Crystal  Symmetry  System  Functional  Mean lattice thermal conductivity at 300 K by the Boltzmann equation in a learned potential [W/(m K)]  Lattice thermal conductivity in its best direction at 300 K by the Boltzmann equation in a learned potential [W/(m K)]  Lattice thermal conductivity in its worst direction at 300 K by the Boltzmann equation in a learned potential [W/(m K)]  Ratio of the best direction's lattice thermal conductivity to the worst's at 300 K by the Boltzmann equation in a learned potential  Mean lattice thermal conductivity with one isotope of each element at 300 K by the Boltzmann equation in a learned potential [W/(m K)]  Mean width of the phonons, as a share of their frequency, at 300 K by the Boltzmann equation in a learned potential [%]  measured
CdGeAsP  No. 24  temperature: 300  Boltzmann equation in PET-MAD, on a structure that the potential relaxed and DFT didn't  8.58  8.92  8.33  1.07  8.77  1.10  -
scandium carbide Sc4C3  No. 220  temperature: 300  Boltzmann equation in PET-MAD, on a structure that the potential relaxed and DFT didn't  10.87  10.87  10.87  1.00  11.23  0.98  -
gallium nitride  No. 186  temperature: 300, grain: 20  Boltzmann equation in PET-MAD, on a structure that the potential relaxed and DFT didn't  213.15  213.18  213.10  1.00  288.88  0.17  GaN (wurtzite, P63mc): thermal conductivity 2 W/(cm K)
CuAlSiSe4  I-4  temperature: 300  Boltzmann equation in PET-MAD, on a structure that the potential relaxed and DFT didn't  5.58  6.33  5.21  1.22  5.67  1.55  -